{"formula": "clean (111) surface of copper", "case": "reaction RuO4 → RuO4* (between the inhibitors) at a full inhibitor layer of benzenethiol (bound by PhSH → C6H5S* + ½ H2; 5.4 per nm²), less one molecule per cell,, supercell area of 1.48 nm²", "xc": "rev-vdW-DF2//r2SCAN+rVV10", "remark": "not checked against measurements; the inhibitors move aside, over an unknown barrier; the top may be a constrained point on the way into the layer", "energy of the transition state with respect to the separated reactants [eV]": 0.23}
{"formula": "an isolated pair of neutral He and S atoms", "case": "lowest electronic state found, relative to the separate atoms", "xc": "scalar-relativistic MP2", "remark": "not checked against measurements", "V(r = 2 Å) [eV]": 0.585, "V(r = 2.2 Å) [eV]": 0.288, "V(r = 2.4 Å) [eV]": 0.136, "V(r = 2.6 Å) [eV]": 0.060, "V(r = 2.8 Å) [eV]": 0.023}